Simulation summary

An ultrathin sheet of rhombohedral Sb2SeTe2 (space group R-3m) (1-layer) was studied in SevenNet-0+D3(BJ) (machine-learned potential), where its heat of formation equals -0.1 eV per atom.